First-principles data

carbon bisulfide (space group Cmce)
functional: rVV10
average volume per atom: 24.5 A^3/atom

SiGe (space group P-6m2), -0.75% biaxial strain in the (10-10) plane
functional: PET-MAD-S 1.6 (machine-learned potential)
strain energy: 1.110 meV/atom
half-trace of the in-plane stress tensor (compression negative): -1.199 GPa

ZrTi<sub>4</sub>SiN<sub>2</sub> (space group P-6m2)
functional: r²SCAN
formation enthalpy: -1.17 eV/atom

HgCdZnSe3 (space group Imm2)
functional: PBEsol+D3(BJ)
average volume per atom: 25.5 A^3/atom

HfTe<sub>3</sub>Se (space group Ama2)
functional: rev-vdW-DF2
N(E) within ~0.2 eV of E<sub>F</sub>: 0.187 states/eV per atom

W<sub>5</sub>Sc (space group C2/m)
functional: HISS
calculated electronic band gap: 0.00 eV

HgMg<sub>2</sub>Se<sub>2</sub>Te (space group Cmc2<sub>1</sub>)
functional: PET-MAD-S 1.6 (machine-learned potential)
remark: without LO-TO splitting
ω<sub>max</sub>(Γ): 289 cm^-1

MnCaPH (space group P6<sub>3</sub>mc), in the unit cell of CaZnPH
functional: HSE06
remark: doubtful
calculated electronic band gap: 0.26 eV

Hf3Ru2Ni (space group I4/mmm), I4/mmm order with 67% unlike pairs
functional: GGA-PBEsol
N(E) within ~0.4 eV of E<sub>F</sub>: 0.642 states/eV per atom
shear modulus (VRH average): 71.45 GPa
modulus of elasticity (Hill average): 190.9 GPa
Γ-point frequency of the computational cell's topmost phonon branch: 205.0 cm^-1
relative energy vs. P4/mmm ordering: 15.15 meV/atom
Poisson's ratio (Hill): 0.336

C<sub>8</sub>H<sub>9</sub>IN<sub>2</sub>O<sub>3</sub> (space group P-1)
functional: LDA
calculated E<sub>g</sub> (direct): 3.182 eV

ordered Zr<sub>1.5</sub>Ti<sub>1.5</sub>CN<sub>2</sub> (space group Pmm2), under uniaxial strain of -2.4% in the [010] direction
functional: GGA-PBEsol
average volume per atom: 10.7 A^3/atom

SnIn<sub>7</sub>Pt<sub>4</sub>Rh<sub>2</sub> (space group Pm), under uniaxial strain of -0.8% in the [100] direction
functional: r²SCAN
calculated electronic band gap: 0.00 eV